Simulation summary

Crystal & Symmetry & Theory & Computed smallest direct gap [eV] \\
\hline
Ga5As4Sb & Imm2, No. 44 & GLLB-SC & 0.350 \\